[DFT (r2SCAN)] CaNb4O10 (P1): magnetic moment per atom = 0.00 μ_B/atom
[r²SCANh] rhombohedral LaGaO3 (R-3c): electronic contribution to the dielectric constant = 4.38, lowest zone-centre optical mode frequency = 44 cm⁻¹, highest zone-centre vibrational frequency including the LO shift = 734 cm⁻¹
[DFT (r2SCAN)] LiSr3RuO6 (R-3c): B_0 = 106 GPa
[DFT (r2SCAN)] Zr₂Hf₂C₃ (C2/c, no. 15): volume = 14.6 Å^3/atom
[DFT (r2SCAN)] Sc4Bi3Te (Cmmm): middle principal plasma frequency normalised by the highest = 1, flat-surface solar absorptance = 58 %, daylight transmittance at a film thickness of 10 nm = 30 %, plasmonic quality factor −ε_1/ε_2 at 633 nm = 0.00, reflectivity at 633 nm = 42 %, 633 nm reflectivity contrast between light polarizations = 1 points
[DFT (r2SCAN)] κ-FeMo₄Hf₉: modulus of rigidity (G) = 48 GPa, Young's modulus = 130 GPa
[DFT (r2SCAN)] Zr₄N (P2/m, no. 10): magnetic moment per atom = 0.00 μ_B/atom
[DFT (r2SCAN)] Mn₃B (Cmcm, no. 63): C*_ab = 3, color coordinate L* = 80, CIELAB red–green component = -1, b* (yellowness/blueness) = 3, lowest plasma energy E_p over electric-field directions = 1.66 eV, middle principal plasma frequency normalised by the highest = 0.85
[DFT (r2SCAN)] Ti₂AlSc₂N₃ (P6₃/mmc, no. 194): density ρ = 4.29 g/cc, E_compound − E_competing phases = 45 meV/atom, atomization energy per atom = 6.11 eV/atom, electronic DOS g(E_F) = 0.47 per eV per atom
[DFT (r2SCAN)] ZrHf₃O (Cm, no. 8): coherence length ξ of the defect-free superconductor calculated with the r2SCAN functional = 424 nm, r2SCAN London penetration depth λ_L in the clean limit = 99 nm, λ⟨ω²⟩ = 144 meV², ω_log (r2SCAN) = 13.6 meV
[phonons at Γ and the response to a field (r²SCAN+rVV10)] Zn₂CdMg₂S₅ (I4̄m2, no. 119): low-frequency dielectric constant used as input to AMSET = 7.6, effective PO phonon energy ħω_PO = 43 meV
[r²SCAN+U] Mn₆Li₅O₁₂ (P1, no. 1): magnetic moment per atom = 0.00 μ_B/atom
[DFT (r2SCAN)] Al₄InCuS₈ (F4̄3m, no. 216): modulus of rigidity (G) = 44 GPa, Young's modulus = 114 GPa
[r²SCAN+U, with HSE06's ε∞] triclinic perovskite NiBiO₃: static dielectric constant ε_0 = 23.9
[r²SCAN+U] schafarzikite-type NiSb₂O₄: phonon mean free path at 50% cumulative lattice thermal conductivity at 300 K (BTE, r2SCAN+U) = 21.8 nm, four-phonon contribution to the total scattering rate of heat-carrying phonons at 300 K (BTE, r2SCAN+U) = 21.1 %
[hybrid DFT (HSE06)] Pd₂KO₃ (R3̄m, no. 166): calculated direct band gap = 2.25 eV, density ρ = 5.02 g/cc, E_compound − E_competing phases = -68 meV/atom
[DFT (r2SCAN)] PtO (P42/mmc), (211) surface: surface energy σ = 1.20 J/m^2
[DFT (r2SCAN)] ScS (P6₃/mmc, no. 194): modulus of rigidity (G) = 65 GPa, Young's modulus = 163 GPa
[DFT (r2SCAN)] ScRbPo₂(101̄4) surface (R3̄m, no. 166): surface energy σ = 0.22 J/m^2
[DFT (r2SCAN)] V₇P₆O₂₄ (P1̄, no. 2) (remark: the magnetic order is undecided): highest magnetic moment on any atom = 1.98 μ_B
[DFT (r2SCAN)] Pd₂Sr₂Ge (Fdd2, no. 43): volume = 23.9 Å^3/atom
[hybrid DFT (HSE06)] TiBa₂O₄ (P2₁/c, no. 14): calculated bandgap = 5.76 eV
[DFT (r2SCAN)] V₃YO₉(100) surface (P2₁/m, no. 11): surface energy σ = 0.49 J/m^2
[DFT (r2SCAN)] ordered Hf₀.₃₇₅Zr₀.₆₂₅N (P3̄m1, no. 164): modulus of rigidity (G) = 185 GPa, Young's modulus = 450 GPa